DFT results

| compound | space group | case | theory | remark | result |
|---|---|---|---|---|---|
| Lu4PAsBi2 | P2/m | - | PBEsol | - | V/N 24.6 Å3/atom |
| LaLi2InO4 | P-3m1 | - | SevenNet-0 (machine-learned potential) | - | V/N 16.0 Å3/atom |
| KLiO | F-43m | - | SOGGA | doubtful: the cell is unstable against strain in DFT | C11 86.80 GPa; C12 21.14 GPa; C44 -127.4 GPa |
| BaSrCa2P2O | I4mm | -0.5% uniaxial deformation along [001] | HSE06 | - | calculated Eg 1.48 eV |
| CaSc2Cu3 | P4/mmm | - | vdW-DF | - | average DOS within approximately ±0.2 eV of the Fermi level 0.832 states/eV per atom |
| GaSb4As5 | Cm | - | HISS | doubtful | effective mass of electrons 0.54 m_0 |
| LaTaN2O | Pmc21 | - | PBEsol | - | Voigt–Reuss–Hill shear modulus 100.5 GPa; polycrystalline Young's modulus (Hill) 255.4 GPa; Poisson's ratio from the Hill-averaged bulk and shear moduli 0.270; polycrystalline P-wave velocity 5.881 km/s; isotropic aggregate VS 3.299 km/s |
| Ag4Zn | Immm | - | LDA | doubtful: it includes the strain energy of another functional's geometry | formation energy from the elements 0.01 eV/atom |